DFT results

TiZr3C2Sb2 (P3m1) by r²SCAN => width of hyperbolic range 0.00 eV, mean interband ε2 from 800 to 2500 nm 31
TiBaPoO6 (P-31c) by r²SCAN => electron density of states mass 1.1 m_e, effective density of conduction states at 300 K 3e+19 per cm³, distance to the next conduction band 0.00 eV, hole mass 5.7 m_e, hole density of states mass 10 m_e, effective density of valence states at 300 K 7.9e+20 per cm³
C14H19BF2O3 (P-1) by r²SCAN+rVV10 => energy above hull 107 meV/atom, cohesive energy 4.82 eV/atom, density 1.51 g/cm³
sodium copper tin sulfide Na2Cu2SnS4 (C2/m) by r²SCAN => states at Fermi level with spin-orbit coupling 0.03 per eV per atom
Sm-Pd-Ga compound SmPd2Ga2 (I4/mmm) by r²SCAN (remark: metallic, and in good metals electrons carry most of the heat) => electronic thermal conductivity by Wiedemann Franz at 300 K 30 W/(m K), bulk over shear modulus 4.68, longitudinal sound speed 3.92 km/s, transverse sound speed 1.60 km/s, mean sound speed 1.81 km/s, Debye temperature 203 K, minimum lattice thermal conductivity 0.56 W/(m K)
lithium manganese zirconium chloride Li2MnZr6Cl15 (I4/mmm) by r²SCAN => quadrupole coupling size (Mn) 0.997 MHz, highest NQR line (Mn) 0.299 MHz
La-Pt-Al compound La2Pt3Al5 (Ibam) by r²SCAN => absorption of a small sphere in water (400 to 700 nm) 17 μm²/μm³, absorption of a small sphere in water (700 to 1350 nm) 6.3 μm²/μm³
VCr5Si2 (P-4m2) by r²SCAN => shear modulus 158 GPa, Young's modulus 363 GPa, Poisson ratio 0.15, density 6.59 g/cm³, hydrostatic bulk modulus 172 GPa, universal anisotropy index 0.05
Na2YCuF8 (P-1) by r²SCAN => nearest neighbours (Cu–F) 1.75 Å, nearest neighbours (Y–F) 2.14 Å, nearest neighbours (Na–F) 2.26 Å
tantalum cobalt carbide Ta3Co3C (Fd-3m) by r²SCAN with spin–orbit coupling => spin magnetisation 0.55 T
C10H26Cl2N6NiO8 (P-1) by r²SCAN+rVV10 shifted to the HSE06 gap => refractive index at 589 nm (at 31° from b) 1.53, refractive index at 589 nm (at 35° from c) 1.70, refractive index at 589 nm (at 17° from a) 1.82
indium hafnium bromide In2HfBr6 (R-3) by r²SCAN+rVV10 => hole mass (in the ab plane) 1.1 m_e, hole mass (along c) 1.4 m_e
potassium sodium lithium selenide K2NaLiSe2 (Ibam) by r²SCAN+rVV10 => volume 26.1 Å³/atom
Ca-Pt-In compound CaPtIn3 (I4mm) by r²SCAN => resistivity times mean free path along worst axis 12.7 ×10⁻¹⁶ Ω m²
V-Co-Ni compound V3CoNi4 (I4/mmm) by r²SCAN => volume 11.3 Å³/atom
Mo2LaSbO9 (C2/c) by r²SCAN => field gradient Vzz (Sb) -40.2 ×10²¹ V/m², field gradient's asymmetry (Sb) 0.06, quadrupole coupling size (Sb) 528 MHz, highest NQR line (Sb) 158 MHz
tantalum ruthenium boride Ta7Ru6B8 (P6/m) by r²SCAN => interband ε2 (0.5 eV) 46, interband ε2 (0.75 eV) 37, interband ε2 (1 eV) 34, interband ε2 (1.25 eV) 32, interband ε2 (1.5 eV) 31, interband ε2 (2 eV) 29
Rh4RuFeSc2B2 (P4/mbm) by r²SCAN => magnetic moment 0.43 μB/atom [expt.: Rh4RuFeSc2B2 (phase not stated): saturation moment per atom = 0.31 μB (4 K, at 2 T)]
BaBePO4F (Cc) by r²SCAN => mean Bader basin volume (Ba) 23.8 Å³, mean Bader basin volume (Be) 1.3 Å³, mean Bader basin volume (P) 2.7 Å³, mean Bader basin volume (O) 14.5 Å³, mean Bader basin volume (F) 13.8 Å³
Zr5Co4Ru (P4/mmm) by r²SCAN => colour CIELAB (L*) 74, colour CIELAB (a*) 0.00, colour CIELAB (b*) -3, colour CIELAB (C*) 3
V-Ni-Al compound V2NiAl (P4/mmm) by r²SCAN with spin–orbit coupling => orbital moments (spins along c, V) -0.014 μB, orbital moments (spins along a, V) -0.010 μB
barium nickel phosphide BaNiP (P2_1/c) by r²SCAN => quadrupole coupling size (Ni) 13.6 MHz, highest NQR line (Ni) 6.87 MHz, field gradient Vzz (P) 2.46 ×10²¹ V/m², field gradient's asymmetry (P) 0.64
Ba-Ir-Pd-In compound BaIrPdIn2 (P4/nmm) by r²SCAN => electrons per atom (filled shells, Ba 5p) 5.9, band centre from the Fermi level (filled shells, Ba 5p) -13.48 eV, electrons per atom (filled shells, Ir 5d) 8.4, band centre from the Fermi level (filled shells, Ir 5d) -1.94 eV, electrons per atom (filled shells, Pd 4d) 9.4, band centre from the Fermi level (filled shells, Pd 4d) -2.91 eV
MnC4H4O4·4H2O (P-1) by r²SCAN+U+rVV10 => mean Bader charge (Mn) 1.64 e, mean Bader charge (H) 0.45 e, mean Bader charge (C) 0.84 e, mean Bader charge (O) -1.29 e